- an O vacancy with added 2 H near the interface of amorphous Al2O3 on amorphous InGaZnO4, 1.5 Å into the amorphous InGaZnO4 from interface 1: HSE06 (remark: one site in one model; a nearby site is lower; a lower state of another sort isn't counted; a lower structure may be missing; includes a wider rearrangement of the stack; not checked against measurements) binding energy (positive if bound) relative to 2 separate atoms of interstitial H 4.7 Å into the amorphous InGaZnO4 (Fermi level at the CBM of amorphous InGaZnO4) -0.53 eV